Crystal, Space group, Functional, Remark, Result
MgO, Fm-3m, an optimally tuned hybrid (PBE-based), -, calculated lowest direct band gap minus fundamental band gap from the optimally tuned hybrid 0.00 eV; tuned percentage of short-range HF exchange 34.3 %; quadratic spread of the Wannier function used to tune the functional 0.88 Å²
LiAgF₂, R-3m, "an optimally tuned hybrid (PBE-based, with a spin-orbit correction)", -, calculated lowest direct band gap minus fundamental band gap from the optimally tuned hybrid 1.70 eV
Ti₃GeO₈, C222, "an optimally tuned hybrid (PBE-based, with a spin-orbit correction)", -, calculated lowest direct band gap minus fundamental band gap from the optimally tuned hybrid 0.02 eV
double perovskite barium holmium tantalate, -, an optimally tuned hybrid (PBE-based), 4f levels left out, calculated lowest direct band gap minus fundamental band gap from the optimally tuned hybrid 0.00 eV; tuned percentage of short-range HF exchange 25.0 %; quadratic spread of the Wannier function used to tune the functional 1.45 Å²
zinc-blende InP, F-43m, "an optimally tuned hybrid (PBE-based, with a spin-orbit correction)", -, calculated lowest direct band gap minus fundamental band gap from the optimally tuned hybrid 0.00 eV
Zn₂VN₃, Cmc2₁, "an optimally tuned hybrid (PBE-based, with a spin-orbit correction)", -, calculated lowest direct band gap minus fundamental band gap from the optimally tuned hybrid 0.19 eV
Na₂Sb₄O₁₁, R-3c, "an optimally tuned hybrid (PBE-based, with a spin-orbit correction)", -, calculated lowest direct band gap minus fundamental band gap from the optimally tuned hybrid 0.00 eV
rutile tin(IV) oxide, -, "an optimally tuned hybrid (PBE-based, with a spin-orbit correction)", -, calculated lowest direct band gap minus fundamental band gap from the optimally tuned hybrid 0.00 eV